Computed values

We ran r2SCAN0 on I_Cl in Sr2CN2ClBr (Cm) (sublattice concentration 1/6) and found that its theoretical largest energy gap near the Fermi level is 6.197 eV and its theoretical E_gap (HOMO-LUMO) is 6.197 eV.

We ran rVV10 on a 2D slab of Bi2SSeI2 (Pm) (3-layer slab) and found that its cleavage energy E_cl is 0.3 J/m^2.

When the IrRh2In4 (10-11) surface (R-3m) (thickness t = 7.7 Å) is calculated with SCAN+rVV10, the WF is 4.3 eV.

We ran PBEsol on a neutral O vacancy (next to 2 Ti) in Ba2TiNbO6 (P4/mmm) (30-atom cell, from the pure elements) and found that its defect formation energy is 6.1 eV.

When Co2Pt (C2/m) is calculated with PBEsol, the density of states N(E) averaged over approximately E_F ± 0.2 eV is 1.135 states/eV per atom, the spin polarization around the Fermi energy is -62.76 % and the maximum atom-resolved spin moment is 1.771 Bohr magnetons.

We ran MACE-MPA-0 (machine-learned potential) on As_Si in RuNi3Si8 (Fmmm) (sublattice concentration 1/16) and found that its substitutional energy is 0.7 eV.

When the Hf3ZrC2N2 (11-20) surface (R3m) (thickness t = 4.8 Å) is calculated with HSE06 (remark: doubtful: it includes the strain energy of another functional's geometry), the γ_surf is 3.6 J/m^2.

When Cd2ZnS2Te (Cm) is calculated with Stillinger-Weber (force field), the K_0 is 64 GPa.

When the NaRhSe2 (11-20) surface (R-3m) (thickness t = 7.6 Å) is calculated with r2SCAN, the electron affinity χ is 4.1 eV.

We ran PBEsol on Co_Fe (next to 4 Al and 10 Fe) in triiron aluminide (P4/mmm) (sublattice concentration 1/24) and found that its a-axis lattice constant is 2.905 Å, its c-axis lattice parameter is 5.417 Å, its average bond length at the dopant site (14 nearest neighbors) is 2.619 Å and its relative change in mean atomic volume is -1.021 %.

When Pd_Ag in La4AgZn3 (P4/mmm) (sublattice concentration 1/4) is calculated with r2SCAN+D3(BJ)-ATM+SOC (remark: doubtful: it includes the strain energy of another functional's geometry), the substitutional energy is -1.0 eV.

We ran r2SCAN on V2Ru (Cmcm) and found that its theoretical electronic band gap is 0.0 eV.

We ran r2SCAN on N substituting for C (site 2 of 3) in HfTi3Mo4C8 (P-1) (1 in 24) and found that its substitutional energy is -1.5 eV.

When Se_O in Sr3NiPbO6 (R-3c) (sublattice concentration 1/24) is calculated with HSE06, the a-axis lattice constant is 9.837 Å, the c-axis lattice parameter is 11.47 Å, the average bond length at the dopant site (2 nearest neighbors) is 2.506 Å and the relative change in mean atomic volume is 3.986 %.

When the SrYAgSSe2 (110) surface (Cmcm) (thickness t = 11.8 Å) is calculated with HSE06, the mean nearest-neighbour distance is 2.651 Å, the film thickness measured between the outermost atomic centers is 11.64 Å and the shortest interatomic contact is 2.518 Å.

We ran PET-OMat-S (machine-learned potential) on Ni5SnAs2 (Immm) and found that its Hill-averaged shear modulus G_H is 52.92 GPa, its Young's modulus (Voigt–Reuss–Hill average) is 141.6 GPa, its Poisson's ratio ν_H in the Hill approximation is 0.338, its longitudinal acoustic velocity (polycrystalline average) is 5.049 km/s, its polycrystalline transverse sound velocity is 2.498 km/s and its Debye characteristic temperature from elastic data is 348.4 K.